DFT results

Within r2SCAN+rVV10, a substrate-free ZrO2 film with a thickness of 5 cation layers, cut parallel to the (111) plane of the polar Pca21 crystal (polar axis c, with 2 H2O taken up on each face and 1 × (H⁺ taken off on the positive face and H⁺ added on the negative face) per 46 Å² cell) (remark: the same calculation in HSE06 missed its lab check; sensitive to the arrangement of H; the k-mesh can miss a band edge) is found to have an IE from the bulk valence band edge (P⁺ face) of 6.10 eV and an ionisation energy from the bulk band edge (polarisation's negative face) of 6.58 eV.
Within r2SCAN+rVV10, a substrate-free Hf0.5Zr0.5O2 film with a thickness of 5 cation layers, cut parallel to the (111) plane of the polar Pca21 crystal (polar axis c, Hf and Zr in alternate planes, at +1.5% biaxial strain, bare) (remark: not checked against measurements; the k-mesh can miss a band edge) is found to have an ionisation energy of the positively polarised face of 5.78 eV, an IP on the negative side of the polarization of 7.06 eV, an electron affinity (EA) on the face with positive polarisation charge of 2.64 eV, an EA (negative polar face) of 3.92 eV and a calculated energy gap (counting any surface states) of 3.1 eV.
Within one-shot HSE06 on r2SCAN+rVV10 orbitals and geometries, an isolated slab with 6 metal-atom layers built from bulk P21/c HfO2 in the (100) orientation (with 1 HF taken up on each face per 27 Å² cell) (remark: not checked against measurements; sensitive to the arrangement of H; the k-mesh can miss a band edge) is found to have an ionisation potential averaged over the two faces of 9.08 eV, a depth of the conduction band minimum below the vacuum level, averaged over both faces of 3.17 eV and a calculated energy gap (counting any surface states) of 5.9 eV.
C2/m β-Ga2O3 as a free-standing (-201) film of 6 cation layers (indexed on a 12.2 × 3.0 × 5.8 Å cell, at +2% biaxial strain, bare) was studied in r2SCAN+rVV10 (remark: not checked against measurements; the k-mesh can miss a band edge), where its ionisation potential averaged over the two faces equals 7.92 eV, its depth of the conduction band minimum below the vacuum level, averaged over both faces equals 5.13 eV and its calculated energy gap (counting any surface states) equals 2.8 eV.
Within one-shot HSE06 on r2SCAN+rVV10 orbitals and geometries, an unsupported (101) nanosheet comprising 6 cationic layers of t-HfO2 (P42/nmc) (indexed on a 3.6 × 3.6 × 5.2 Å cell, bare, doped with 1 Y for Hf and 1 interstitial H per 45 Å² cell, dopants in the second cation layer) (remark: not checked against measurements; the doped film is only metastable; the k-mesh can miss a band edge) is found to have an ionisation potential of the dopant-side surface of 7.75 eV, an IP (far surface) of 7.22 eV, an electron affinity (E_vac − E_C), near-dopant face of 2.43 eV, an electron affinity of the far surface of 1.90 eV and a calculated energy gap (counting any surface states) of 5.3 eV.
an unsupported 6-cation-layer slab model of the rutile (P42/mnm) TiO2 (100) surface (2×2 cell, with 1 × (O replaced by 2 F) on each face per 54 Å² cell) was studied in one-shot HSE06 on r2SCAN+rVV10 orbitals and geometries (remark: this method missed its lab check; the k-mesh can miss a band edge), where its ionisation potential from the bulk valence band maximum at the higher-vacuum-level face equals 8.57 eV and its ionisation energy I from bulk E_v at the face with lower E_vac equals 8.54 eV.
Within r2SCAN+rVV10, a free-standing (01-12)-cut membrane of corundum-structured Al2O3 (R-3c) comprising 8 cationic layers (indexed on a 4.8 × 4.8 × 13.0 Å cell, bare) (remark: not checked against measurements; the k-mesh can miss a band edge) is found to have an ionisation potential averaged over the two faces of 6.59 eV, a depth of the conduction band minimum below the vacuum level, averaged over both faces of 1.75 eV and a calculated energy gap (counting any surface states) of 4.8 eV.
a (100) slab in vacuum with 7 cation layers cleaved from bulk rock-salt MgO (space group Fm-3m) (3×3 cell, bare) was studied in r2SCAN+rVV10 (remark: the same calculation in HSE06 missed its lab check; the k-mesh can miss a band edge), where its bulk-referenced ionization potential (average of the two surfaces) equals 5.46 eV.
an unsupported 6-cation-layer slab model of the rutile (P42/mnm) GeO2 (101) surface (at +2% biaxial strain, bare) was studied in one-shot HSE06 on r2SCAN+rVV10 orbitals and geometries (remark: this method missed its lab check; the k-mesh can miss a band edge), where its bulk-referenced ionization potential (average of the two surfaces) equals 9.53 eV.
Within r2SCAN+rVV10, a freestanding (10-10)-oriented film of wurtzite AlN (P63mc, 6 cation layers thick) (2×1 cell, with 4 H2O taken up on each face per 31 Å² cell) (remark: not checked against measurements; sensitive to the arrangement of H; the k-mesh can miss a band edge) is found to have an ionisation potential averaged over the two faces of 5.83 eV, a depth of the conduction band minimum below the vacuum level, averaged over both faces of 2.12 eV and a calculated energy gap (counting any surface states) of 3.7 eV.
Within r2SCAN+rVV10, a substrate-free Hf0.5Zr0.5O2 film with a thickness of 6 cation layers, cut parallel to the (100) plane of the polar Pca21 crystal (polar axis c, Hf and Zr in alternate planes, 1×2 cell, bare, doped with 2 La for Hf and 1 O vacancy per 51 Å² cell, dopants in the second cation layer at the face with the lower vacuum level before doping) (remark: not checked against measurements; the k-mesh can miss a band edge) is found to have an ionisation energy (face with the higher vacuum level before doping) of 7.59 eV, an ionisation energy (face with the lower vacuum level before doping) of 6.51 eV, an electron affinity (face with the higher vacuum level before doping) of 4.19 eV, an electron affinity (face with the lower vacuum level before doping) of 3.11 eV and a calculated energy gap (counting any surface states) of 3.4 eV.